According to PBEsol, the band of the antisymmetric Hf-O stretch of O bonded to three Hf (mixed with the antisymmetric Hf-O stretch of O bonded to two Hf; one mode per cell) at the reacting site after the step O-H* + O-HfCl3* → (O)2HfCl2* + HCl (earlier: HfCl4 binds at O-H and loses Cl as HCl) on HfO$_2$($\bar{1}$11) (monoclinic, hydroxylated, terminal OH 2.3/nm², bridging OH 2.3/nm²) (lateral cell size 1.3 nm²) (remark: not checked against measurements; the product may have lower forms; less sure, as it couples to atoms that were held) has an infrared band strength per cell for out-of-plane polarisation of 11 km/mol.
According to HSE06 on r²SCAN geometries, an O atom (bonded to 2 Ga and 1 Zn; 3.05 Å from the defect) at interstitial H (charge -1; as H on metal; nearest metals Zn at 1.7 Å, Zn at 1.8 Å, Zn at 3.5 Å, Ga at 3.6 Å and In at 3.7 Å) in low-density a-InGaZnO$_4$ model with ρ = 5.24 g·cm⁻³ (remark: such values missed their lab check; a learned potential made the glass; usually not the lowest form at this charge; includes a lasting rearrangement of the glass) has a ¹⁷O C_Q of 3.92 MHz.
According to PBEsol ΔSCF on r²SCAN+rVV10 geometries, a surface Ga atom (bonded to 3 As; 0.7 Å below the surface's top heavy atom; one of 6 alike) of bare GaAs(110) has a Ga 2p3/2 relative binding energy (substrate line set to zero) of 0.27 eV.
According to rev-vdW-DF2, AlH$_2$* on Al/Ni-terminated NiAl(110) has a net Bader charge of the adsorbate of 0.55 e, a ΔWF on adsorption, 0.94 nm² per adsorbate of -0.01 eV and a maximum harmonic vibrational wavenumber of the adsorbate of 1889 cm-1.
At the HSE06 level, Tc on the Si site in low quartz (SiO$_2$) (most favourable atomic arrangement for each defect charge) (remark: the supercell may bias an open shell's anisotropy; not checked against measurements) shows a variation in defect formation energy with Fermi level at the top of the valence band, charge state +1, isotropic volume change of -1.5% of 13 meV, a variation in defect formation energy with Fermi level at the top of the valence band, charge state +1, isotropic volume change of +1.5% of -8 meV, a strain-induced shift in formation energy under -2% in-plane biaxial strain on (001), q = +1, E$_F$ = E$_{VBM}$ of 11 meV, a strain-induced shift in formation energy under +2% in-plane biaxial strain on (001), q = +1, E$_F$ = E$_{VBM}$ of 8 meV, a strain-induced shift in formation energy for the lowest-energy defect orientation, uniaxial stress along [100], -1% strain, q = +1, E$_F$ = E$_{VBM}$ of -12 meV and a strain-induced shift in formation energy for the lowest-energy defect orientation, uniaxial stress along [100], +1% strain, q = +1, E$_F$ = E$_{VBM}$ of 1 meV.
At the HISS level, oxygen vacancy in amorphous In–Ga–Zn–O (In:Ga:Zn = 1:2:1) (averaged over sites) (remark: a learned potential made the glass; leaves out levels buried in the valence band, so may be too shallow) shows an ε$_{def}$ − E$_{CBM}$ (occupied Kohn-Sham level), q = 0 of -2.35 eV.
According to RPBE-D3//r²SCAN+rVV10, NH$_3$ adsorbed at a hydroxylated wurtzite ZnO(0001) surface bearing 5.6 OH in bridging sites per nm² (adsorbed without dissociation, 0.92/nm²) (remark: not checked against measurements; the slab has an unscreened polarization field; a bond of the surface opens) has an adsorption energy, negative when adsorption is favourable of -1.34 eV.
At the scalar-relativistic PBE0 level, the Sn–Xe pair (neutral atoms, isolated) (lowest-lying state found, measured from the free-atom dissociation limit) (remark: not checked against measurements) shows a pair potential V(r) at r = 1.4 Å of 66.87 eV, a pair potential V(r) at r = 1.5 Å of 47.25 eV, a pair potential V(r) at r = 1.6 Å of 33.53 eV, a pair potential V(r) at r = 1.8 Å of 16.84 eV, a pair potential V(r) at r = 2 Å of 8.331 eV and a pair potential V(r) at r = 2.2 Å of 4.004 eV.
According to ωB97M-V//ωB97X-D3(BJ), the gas-phase dissociation LuBr⁺ → Lu⁺ + Br (remark: not checked against measurements; includes a large, rough spin-orbit shift) has a dissociation energy at 0 K of 2.93 eV.
According to r2SCAN, the Si recoil in Si (space group Fd$\bar{3}$m, cubic) (E$_{PKA}$ = 13.1 eV, one run, T = 0 K, 144 atoms, CN = 4 (Si), initial velocity along [-0.46 -1 -0.53], 60° off the PKA→bonded neighbor vector, impact parameter b = 0.8 Å to Si 4.4 Å ahead) (remark: not checked against measurements) has a maximum potential energy along the trajectory relative to the perfect crystal of 11.21 eV.
At the r2SCAN level, O interstitial in a Ti$_3$AlC(001)/amorphous HfO$_2$/Ti$_3$AlC(001) stack (interface 1, 4.0 Å on the electrode side, density per area 7.2×10¹³ cm⁻²) (remark: one site in one model; the oxide holds a little charge at the Fermi level; only its sign was checked against measurements) shows a ΔΦ$_e$, positive for increasing effective work function of 0.00 eV.
According to r2SCAN, Al (space group Fm$\bar{3}$m, cubic) ([111] tensile test at a constant confining pressure of 8 GPa, other stresses relaxed, stress and strain measured from the hydrostatically compressed state) (remark: past the first instability in r2SCAN) has a ρv² of the slowest elastic wave at 20% elongation of -1.1 GPa and a ρv² of the slowest elastic wave at 22.5% elongation of -4.2 GPa.
At the r²SCAN+rVV10 on rev-vdW-DF2 geometries level, one vanadium atom on an unsupported, defect-free monolayer of 1H-NbS$_2$ (remark: this method missed its lab check; noisy, as this method makes the sheet falsely magnetic) shows a −ΔE$_{ads}$ at the most stable site, relative to the free atom of 4.88 eV and a relative energy of the permeation transition state (reference: isolated atom) of -1.88 eV.
At the r²SCAN+rVV10 level, the band of the rock of CH3 bonded to Si (mixed with the rock of NH2 bonded to Al; the 2nd highest in wavenumber of 3 such; 2 modes per cell) at the reacting site after the step N-H* + SiMe3(NMe2) → N-SiMe3* + HNMe2 on AlN(10$\bar{1}$0) with all Al on-top sites singly occupied by NH$_2$ and all N on-top sites by H (lateral cell size 0.9 nm²) (remark: not checked against measurements; the product may have lower forms) shows an infrared band strength per cell for out-of-plane polarisation of 5.3 km/mol.
According to RPBE//r²SCAN+rVV10, the reaction F(g) → F(surface) on initially bare Mo(110), after adsorbing 28.6 F per nm² (0.84 nm² cell) (remark: r2SCAN+rVV10 missed its lab check; a rebuilt layer, which a real surface needn't reach) has an average reaction energy from zero to this coverage of -4.05 eV.
At the r²SCAN+rVV10 level, perovskite-phase LaScO$_3$ ((001) film, +1% epitaxial strain, P21/m structure, pseudocubic cell with a ≤ b) (remark: not checked against measurements) shows a unit-cell dimension a of 4.082 Å, a b-axis length of 4.082 Å, a c-axis length of 4.013 Å, a volume per formula unit of 66.85 Å3, a mean interoctahedral B–X–B bond angle of 148.6 ° and a largest absolute difference between a cell angle and 90° of 1.2 °.
At the HSE06 level, interstitial H in cubic Sc$_2$O$_3$ (space group Ia$\bar{3}$, cubic) (μ$_i$ = μ$_i$(pure element) for every species) (remark: a lower state may be missing; not checked against measurements) shows a defect formation enthalpy with the Fermi energy at midgap of 0.07 eV, a stable charge state q at midgap E$_F$ of 1 e, a formation energy in the +1 charge state with the Fermi level at the valence band maximum of -2.78 eV and a formation energy in the -1 charge state with the Fermi level at the valence band maximum of 4.83 eV.
According to rev-vdW-DF2//r²SCAN+rVV10, the reaction [C4H9S]* + Hf(OiPr)4 → OiPr* + [C4H9S]Hf(OiPr)3 (Hf(OiPr)4 = tetraisopropoxohafnium) at a full inhibitor layer of butanethiol (bound by BuSH → C4H9S* + ½ H2; 6.1 per nm²), less one molecule per cell, on bare copper(111) (lateral cell area: 1.48 nm²) (remark: not checked against measurements; a higher saddle may lie on the way; a surface atom is drawn up, over an unknown barrier; an inhibitor lifts off the surface, over an unknown barrier; from a constrained structure, not a true saddle; the true top may be higher) has a ΔE‡ relative to the separated reactants of 2.16 eV and a barrier height measured from the adsorbed state of 2.92 eV.
At the PBEsol level, W (space group Im$\bar{3}$m, cubic) (pure shear stress on the (110) plane in the [1$\bar{1}$1] direction) shows a true (Cauchy) shear stress when sheared by 1.4% of 2.28 GPa, a true (Cauchy) shear stress when sheared by 3.5% of 5.64 GPa, a true (Cauchy) shear stress when sheared by 7% of 10.7 GPa, a true (Cauchy) shear stress when sheared by 10.5% of 14.8 GPa, a true (Cauchy) shear stress when sheared by 14% of 17.6 GPa and a true (Cauchy) shear stress when sheared by 17.5% of 18.6 GPa.
According to B2GP-PLYP-D3(BJ)//ωB97X-D3(BJ), gaseous WHCl5 (name: pentachlorohydridotungsten) (remark: not checked against measurements) has an adiabatic ionization energy (AIE) including structural rearrangement of the cation of 7.47 eV, an E(neutral) − E(anion) with both at the neutral equilibrium geometry of 3.19 eV, an adiabatic electron affinity EA_ad of 3.66 eV and a first VDE of the corresponding monoanion of 3.78 eV.
According to ωB97X-D3(BJ), gaseous SiMe3(tBu) (name: (tert-butyl)trimethylsilane) has a zero-point vibrational energy of 6.364 eV.
According to a collision-limit estimate on PBE0-D3(BJ), the gas-phase reaction YCl2(OEt) → YCl2 + OEt (remark: not checked against measurements) has an upper-bound log10 k(p→∞) at 200 °C, with k in s⁻¹ of -32.9, an upper-bound log10 k(p→∞) at 300 °C, with k in s⁻¹ of -23.8 and an upper-bound log10 k(p→∞) at 400 °C, with k in s⁻¹ of -17.5.
At the harmonic transition-state theory on r²SCAN+rVV10//rev-vdW-DF2 level, the reaction Hf(HN(CH3)2)N* → HfN* + HN(CH3)2* on Hf/N-terminated HfN(100) (remark: the same calculation in rev-vdW-DF2 missed its lab check on barriers; the program warned about an electronic state) shows a decadic logarithm of the forward rate coefficient in s⁻¹ at 200 °C of 4.4, a decadic logarithm of the forward rate coefficient in s⁻¹ at 300 °C of 5.8, a decadic logarithm of the forward rate coefficient in s⁻¹ at 400 °C of 6.8 and a log10(k$_{rev}$/s⁻¹) at 300 °C, per site at unit coverages of 7.2.
At the ωB97M-V/C-PCM//B3LYP-D4 level, the aqueous cleavage of the Ge-Si bond of Ge(OSiH3)3-SiH3 (a cluster model of SiGe under its native oxide) by HF2⁻ (3 further explicit waters, etchant at 1 mol/L, associative path) (remark: this method missed its lab check) shows a relative free energy of the product complex (PC) at 25 °C, with the sum of the isolated reactants set to zero of -25.4 kJ/mol.